| crystal | case | functional | remark | result |
|---|---|---|---|---|
| α-cristobalite SiO₂(101) (4.9 single silanols per nm²) with adsorbed HNO₃ | coverage 0.61 per nm², intact | rev-vdW-DF2//r²SCAN+rVV10 | the same calculation in r2SCAN+rVV10 missed its lab check | adsorbate binding energy E_b (more negative = stronger binding) -0.65 eV |
| atomic F adsorbed on Si(100)-(2×1), with one NH2 and one H on each dimer, and every NH2 on the same side of the row | coverage 0.85 per nm² | r²SCAN+rVV10 | not checked against measurements; a bond of the surface opens | adsorbate binding energy E_b (more negative = stronger binding) -3.98 eV; adsorption energy using one-half the total energy of free F₂ as the zero -3.12 eV |